Q: What does r2SCAN+rVV10 give for VTe2 [P-3m1] (element: Fe)?
A: The average binding energy per Fe atom in the voids is -0.56 eV, the ΔV/V_0 on Fe insertion is 31.8 % and the ΔE vs. competing phases (Fe-filled host) is 286 meV atom⁻¹.